Computed values

At the HSE06 on r2SCAN+rVV10 geometries level, an unsupported (001) nanosheet comprising 6 cationic layers of t-Hf₀.₅Zr₀.₅O₂ (P42/nmc) (indexed on a 3.6 × 3.6 × 5.2 Å cell, Hf and Zr in alternate planes, with 1 × (O replaced by NH) on each face per 26 Å² cell) (remark: not checked against measurements; sensitive to the arrangement of H) shows a magnitude of the difference between its faces' vacuum levels of 0.00 eV and a change in ionisation energy from the bare film (from the bulk band edge, mean of both faces) of -1.00 eV.
According to LDA on r2SCAN+rVV10 geometries, a free-standing (001) slab of monoclinic (P21/c) ZrO₂ with 8 cation layers (with 2 H2O taken up on each face per 27 Å² cell) (remark: not checked against measurements; sensitive to the arrangement of H) has a magnitude of the difference between its faces' vacuum levels of 0.01 eV.
At the PBEsol on r2SCAN+rVV10 geometries level, a free-standing (100) slab of monoclinic (P21/c) HfO₂ with 6 cation layers (with 2 H2O taken up on each face per 27 Å² cell) (remark: not checked against measurements; sensitive to the arrangement of H) shows a magnitude of the difference between its faces' vacuum levels of 0.00 eV.